First-principles data

rhombohedral LiAuH$_2$ (space group R-3m, #166) (-2% uniaxial strain along [11-20]) was studied in MACE-MPA-0 (machine-learned potential) (remark: without LO-TO splitting), where its top zone-centre optical mode equals 1972 cm⁻¹.

rhombohedral TlBiTe$_2$ (space group R3m, #160) was studied in PET-OMat-S (machine-learned potential) (remark: without LO-TO splitting), where its top zone-centre optical mode equals 113 cm⁻¹.

Within HSE06, tetragonal TiRh$_2$Ni (space group P4/mmm, #123) (remark: without LO-TO splitting) is found to have a top zone-centre optical mode of 260 cm⁻¹.

Within PET-MAD-S 1.6+D3(BJ) (machine-learned potential), trigonal Ca$_2$In$_2$Se$_5$ (space group P-3m1, #164) (remark: without LO-TO splitting) is found to have a top zone-centre optical mode of 290 cm⁻¹.

Within PBEsol, hexagonal LuCuO$_2$ (space group P6$_3$/mmc, #194) (-1.5% biaxial strain in the (10-10) plane, other dimensions held) (remark: without LO-TO splitting) is found to have a top zone-centre optical mode of 777 cm⁻¹.

Within HSE06, trigonal Nb$_2$Si$_3$C$_5$ (space group P3m1, #156) (remark: without LO-TO splitting) is found to have a top zone-centre optical mode of 823 cm⁻¹.

Within r2SCAN, Sr3Ga2SnSi (space group Imm2) (+0.75% shear strain between [001] and [100]) (remark: without LO-TO splitting) is found to have a top zone-centre optical mode of 268 cm⁻¹.

monoclinic CuSbS (space group C2/m, #12) (at 3 GPa) was studied in r2SCAN (remark: without LO-TO splitting), where its top zone-centre optical mode equals 256 cm⁻¹.

tetragonal CaZrSb (space group P4/nmm, #129) was studied in PBEsol (remark: without LO-TO splitting), where its top zone-centre optical mode equals 233 cm⁻¹.

Within r2SCAN, monoclinic Sc$_3$In$_3$Ga$_2$N$_8$ (space group P2/m, #10) (+1.2% biaxial strain in the (010) plane) (remark: without LO-TO splitting) is found to have a top zone-centre optical mode of 634 cm⁻¹.

tetragonal TaCuRhZn (space group I-4m2, #119) was studied in SevenNet-l3i5 (machine-learned potential) (remark: without LO-TO splitting), where its top zone-centre optical mode equals 176 cm⁻¹.

Within r2SCAN, InGaAl2N4 (space group R-3m) (remark: without LO-TO splitting) is found to have a top zone-centre optical mode of 749 cm⁻¹.

monoclinic BaW$_2$Se$_6$ (space group C2/m, #12) was studied in r2SCAN (remark: without LO-TO splitting), where its top zone-centre optical mode equals 284 cm⁻¹.

tetragonal Pb$_2$TiNbO$_6$ (space group P4/mmm, #123) (+2% biaxial strain in the (001) plane, other dimensions held) was studied in r2SCAN (remark: without LO-TO splitting), where its top zone-centre optical mode equals 602 cm⁻¹.

orthorhombic In$_3$SbTe$_2$ (space group Immm, #71) (at 2 GPa) was studied in PET-OMat-S (machine-learned potential) (remark: without LO-TO splitting), where its top zone-centre optical mode equals 120 cm⁻¹.

monoclinic RbAuSeS$_2$ (space group C2/c, #15) was studied in r2SCAN (remark: without LO-TO splitting), where its top zone-centre optical mode equals 362 cm⁻¹.